Computed values

A 2D sheet of 3R-WS2 (2 layers thick) was studied in SCAN, where its hole eff. mass (directional harmonic avg.) equals 0.945 m₀.
monoclinic Mo4S5SeTe2 (space group Cm, monoclinic) was studied in r2SCAN+D3(BJ), where its hole eff. mass (directional harmonic avg.) equals 1.009 m₀.
Within LAK, monoclinic Ti2GeO6 (space group C2, monoclinic) (remark: doubtful) is found to have a hole eff. mass (directional harmonic avg.) of 3.857 m₀.
orthorhombic Zn5S4Se (space group Imm2, orthorhombic) was studied in DFT-r2SCAN, where its hole eff. mass (directional harmonic avg.) equals 0.424 m₀.